DFT results

We ran r²SCAN on hexagonal Ba2Mg6Au3 [No. 189] and found that its incompressibility is 40 GPa.

When triclinic HgGaCl4 [No. 2] is calculated with r2SCAN+rVV10, the incompressibility is 13 GPa.

We ran r²SCAN on monoclinic Hf3Zr2Co2 [No. 12] and found that its incompressibility is 116 GPa.

When Fe2CoSi [Immm] is calculated with r²SCAN, the incompressibility is 194 GPa.